Computed values

We ran HSE12+SOC on substitutional As on the Se site (next to 1 Nb and 2 Ti) in a sheet of Nb₂TiSe₆ (1 of 18 replaced) and found that its density of electronic states g(E) within roughly 0.4 eV on either side of the Fermi level is 0.298 states/eV per atom.

We ran PET-OMat-S+D3(BJ) (machine-learned potential) on substitutional Ti on the Cu site in chalcopyrite CuAlSe₂ (1 of 10 replaced) and found that its substitution energy is 0.92 eV.

When substitutional Cd on the Ga site in tetragonal AgGaSe₂ [P4̄m2, #115] (1 of 8 replaced) is calculated with r²SCAN, the substitution energy is 0.51 eV.

When orthorhombic Nb₂MoWSe₈ [Pmm2, #25] is calculated with rVV10, the enthalpy of formation is -0.65 eV per atom.

We ran r2SCAN+rVV10 on trigonal SrCoAsO₆ [P312, #149] and found that its volume per atom is 12.2 Å3/atom.

We ran r2SCAN+rVV10 on a two-dimensional crystal of monoclinic BiTe₂ [C2/m, #12] (2 ML) and found that its electron affinity is 3.91 eV.

When the (112̄0) surface of rhombohedral SrAgIn₂ [R3̄m, #166] (film 7.0 angstroms in thickness) is calculated with PBEsol, the E_vac − EF is 3.67 eV.

When a neutral La-on-Sr antisite in orthorhombic SrLaSi₃ [Cmcm, #63] (30-atom host supercell, chemical potentials taken from the elemental phases) is calculated with r2SCAN+SOC (remark: doubtful: it includes the strain energy of another functional's geometry), the defect formation enthalpy ΔHf is -0.52 eV.

When a (101̄1) surface slab of FeSn (thickness ≈ 8 Å, Ge substituted for the outermost Sn) is calculated with r²SCAN, the density of electronic states g(E) within roughly 0.2 eV on either side of the Fermi level is 0.456 states/eV per atom, the spin polarisation near the Fermi level is -20.47 % and the largest atomic spin magnetic moment is 2.829 Bohr magnetons.

When tetragonal ordered MgZr₀.₅Ti₀.₅ [P4mm, #99] is calculated with WC, the density of electronic states g(E) within roughly 0.2 eV on either side of the Fermi level is 0.651 states/eV per atom and the average Fermi velocity is 3.263 10⁵ m/s.

When tetragonal Cs₄K₄TeSe₃ [I4mm, #107] is calculated with r²SCAN, the directionally averaged hole effective mass (harmonic mean) is 1.690 m0, the G_VRH is 6.11 GPa, the aggregate Young's modulus Y (VRH) is 16.12 GPa, the E_mix (ref. CsKSe and CsKTe, both P4/nmm) is 6.873 meV/atom, the ν_VRH is 0.320 and the isotropic aggregate VP is 2.583 km s⁻¹.

We ran MACE-MPA-0 (machine-learned potential) on the (100) surface of Mg2Cd3Te5 [Imm2] (6.9 Å film) and found that its specific surface energy is 0.23 J/m2.

We ran PBEsol on substitutional Si on the Ga site in tetragonal Cu₂MnGaSe₄ [I4̄2m, #121] (1 of 4 replaced) and found that its cell parameter a is 5.566 Å, its c lattice constant is 10.96 Å, its average bond length at the dopant site (4 nearest neighbors) is 2.326 Å and its volume change per atom is -0.281 %.

We ran r²SCAN on the (101) surface of tetragonal Ta₃IrRh₂ [P4/mmm, #123] (film 5.5 angstroms in thickness) and found that its calculated band gap Eg is 0.00 eV.

We ran PET-OMat-S (machine-learned potential) on double half-Heusler Ti₂Ni₂InSb and found that its elastic stiffness coefficient c44 is 59.89 GPa, its ν_VRH is 0.276, its isotropic aggregate VP is 5.343 km s⁻¹, its shear sound speed (polycrystalline) is 2.971 km s⁻¹ and its ΘD (elastic) is 379.4 K.

We ran r²SCAN on a neutral C interstitial in Sr3LaFe4O12 [Im-3m] (40-atom cell, from the pure elements) (remark: doubtful) and found that its defect formation enthalpy ΔHf is 2.45 eV.

We ran PET-OMat-S (machine-learned potential) on orthorhombic ordered Ta₀.₇₅Nb₀.₂₅S₂ [Imm2, #44] (remark: doubtful: it includes the strain energy of another functional's geometry) and found that its E_mix (ref. TaS₂ and NbS₂, both P63/mmc) is -1.006 meV/atom.

We ran LDA on a neutral Na-on-Ba antisite in rhombohedral NaBa₃SbO₆ [R3̄c, #167] (44 atoms/cell) (remark: doubtful: the moment doesn't fit the electron count, so bands are partly filled on this k-mesh) and found that its total magnetization of the cell is 0.600 Bohr magnetons and its largest atomic spin magnetic moment is 0.022 Bohr magnetons.

We ran r²SCAN on a neutral Nb-on-Ta antisite (site 1 of 2) in monoclinic Ta₂NbWSi₈ [P2/m, #10] (24 atoms/cell) and found that its density of electronic states g(E) within roughly 0.4 eV on either side of the Fermi level is 0.248 states/eV per atom.

When substitutional W on the Ta site (site 2 of 2) in monoclinic ordered Ta₀.₂₅Nb₀.₇₅P [Cm, #8] (1 of 4 replaced) is calculated with r2SCAN+SOC, the density of electronic states g(E) within roughly 0.4 eV on either side of the Fermi level is 0.257 states/eV per atom.

We ran PBEsol on VGeO4 [I-4] and found that its calculated largest Eg near the Fermi energy is 2.731 eV and its calculated electronic gap between occupied and empty levels is 0.074 eV.

When La4As3N [Pm-3m] is calculated with r²SCAN, the volumetric mass density is 6.030 g cm⁻³, the mean distance to the closest neighbouring atom is 3.013 Å, the cell parameter a is 6.026 Å, the average distance between N and its 6 nearest neighbours is 3.013 Å and the average distance between As and its 6 nearest neighbours is 3.013 Å.

We ran r²SCAN on a neutral N vacancy (site 8 of 8) in InGa4Al3N8 [P3m1] (48-atom cell) and found that its calculated largest Eg near the Fermi energy is 1.643 eV and its calculated electronic gap between occupied and empty levels is 0.000 eV.

We ran HSE06 on a (0001) surface slab of Cr₃N₂ (approximately 7 Å thick) and found that its density of electronic states g(E) within roughly 0.2 eV on either side of the Fermi level is 0.560 states/eV per atom.

When substitutional Br on the S site (site 2 of 8) in trigonal MoVSn₂S₈ [P3m1, #156] (1 of 32 replaced) is calculated with HSE06+D3(BJ), the substitution energy is -0.28 eV.

We ran HSE06 on Ta substituting for W in a sheet of WOF3 (1 in 4) and found that its density of electronic states g(E) within roughly 0.4 eV on either side of the Fermi level is 0.284 states/eV per atom.

When the (101) surface of Sr2SbBr [I41/amd] (17.5 Å film) is calculated with HSE12, the electron affinity is 1.42 eV.

We ran rev-vdW-DF2 on a neutral Hf self-interstitial in triclinic Hf₃Ge [P1, #1] (in the germanium-rich limit, using a cell of 32 atoms) (remark: doubtful: it includes the strain energy of another functional's geometry) and found that its defect formation enthalpy ΔHf is 4.68 eV.

When trigonal CaGeSeO₆ [P312, #149] is calculated with MACE-MPA-0 (machine-learned potential), the lowest optical-branch frequency at the BZ center (negative for an imaginary mode) is 171.8 cm⁻¹.

We ran PBEsol on substitutional Ga on the Ge site (9-fold site) in hexagonal BaPd₆Ge₄ [P6̄m2, #187] (1 of 12 replaced) and found that its density of electronic states g(E) within roughly 0.4 eV on either side of the Fermi level is 0.422 states/eV per atom.

We ran HSE06 on rhombohedral Mg₂Cd₃STe₄ [R3m, #160] and found that its cell parameter a is 4.503 Å, its c lattice constant is 55.39 Å, its volumetric mass density is 4.753 g cm⁻³, its mean distance to the closest neighbouring atom is 2.729 Å and its shortest interatomic distance d_min is 2.548 Å.

When substitutional Ga on the Al site in orthorhombic V₆MoAl [Amm2, #38] (1 of 4 replaced) is calculated with HISS, the density of electronic states g(E) within roughly 0.4 eV on either side of the Fermi level is 0.623 states/eV per atom.